DFT results

crystal	space group	case	measured	functional	remark	defect formation enthalpy ΔHf [eV]
trigonal ordered Sn0.25Si0.75	P3m1	neutral Sn vacancy defect, supercell of 36 atoms, under silicon-rich conditions	-	DFT-PBEsol	doubtful	2.41
cubic barium fluoride	-	neutral Li interstitial, supercell of 24 atoms, under fluorine-rich conditions	-	WC	doubtful: it includes the strain energy of another functional's geometry	1.95
trigonal ordered CuIn0.5Ga0.5O2	P-3m1	neutral In vacancy defect, 32-atom host supercell, chemical potentials taken from the elemental phases	-	MACE-MPA-0 (machine-learned potential)	-	4.75
tetragonal ordered Zn2Ge0.5Si0.5O4	I-4	neutral Cu interstitial, 28-atom host supercell, chemical potentials taken from the elemental phases	-	PET-OMAD-S (machine-learned potential)	-	3.19
copper	-	neutral monovacancy, 27-atom host supercell, chemical potentials taken from the elemental phases	Cu (fcc, Fm-3m): vacancy formation energy = 1.24 eV (positron annihilation)	DFT-PBEsol	-	1.14
triclinic Al3P2As	P1	neutral P vacancy defect (site 4 of 4), 24-atom host supercell, chemical potentials taken from the elemental phases	-	DFT-PBE	-	4.08
monoclinic LuAP	Cm	neutral Lu vacancy defect (7-fold site), 30-atom host supercell, chemical potentials taken from the elemental phases	-	WC	doubtful: it includes the strain energy of another functional's geometry	12.24
hexagonal ordered Mo0.5W0.5Te2	P-6m2	neutral Te vacancy defect (next to 3 W), 24-atom host supercell, chemical potentials taken from the elemental phases	-	rev-vdW-DF2	-	2.84